DFT results

Crystal; System; Method; Result
polar orthorhombic (Pca21) HfO2; clamped to the polar phase's (111) plane at +2% biaxial strain, in its own lowest orientation; r2SCAN+rVV10; "average QTAIM atomic charge of Hf 2.74 e; average QTAIM atomic charge of O -1.37 e"
t-Hf0.5Zr0.5O2 (P42/nmc); polar-phase (001) in-plane lattice, ε∥ = +1%, this phase in its lowest-energy epitaxial orientation, single quasirandom Hf16Zr16O64 supercell; r2SCAN+rVV10; "average QTAIM atomic charge of Hf 2.74 e; average QTAIM atomic charge of Zr 2.69 e; average QTAIM atomic charge of O -1.36 e"